According to DFT-PBE, VTi2NbSi8 in Amm2 has a density of states within about 0.4 eV of the Fermi level of 0.448 states/eV per atom.

According to CHGNet 0.3.0 (machine-learned potential), SiSn in P63mc (+1% biaxial strain in the (0001) plane) has a lowest optical phonon at the zone centre (negative if imaginary) of 69.14 cm⁻¹.